First-principles data

| Formula | Symmetry | Theory | Bulk modulus B [GPa] |
|---|---|---|---|
| HgZn3TeSe3 | Cm | PET-MAD-S 1.6 (machine-learned potential) | 53 |